Simulation summary

formula & system & method & remark & result \\
\hline
interstitial oxygen near the interface between amorphous Al2O3 and the underlying amorphous In3GaZn2O8 & z = 1.3 Å into a-Al2O3 (z = 0 at interface 1), nearest bonded atoms 2 O at q = +2 and 3 Al at q = -2, ε_F = ε_VBM of a-In3GaZn2O8, μ set by molecular O2 & r2SCAN & one site in one model; includes a wider rearrangement of the stack; not converged with the cell's size; not checked against measurements & formation energy (charge 0) 1.38 eV \\
unpassivated (0001) face of hexagonal La2O3 & ordered monolayer of the thiol C4H10S (R-SH → RS* + H*, R = butyl, H* on a surface anion), Γ = 4.99 molecules nm⁻², 2/cell & rev-vdW-DF2 & this kind of calculation missed its lab check; such changes were mostly too negative; includes a rearrangement of the surface & change in work function on coating (the step in the vacuum level, with no band bending) -0.07 eV \\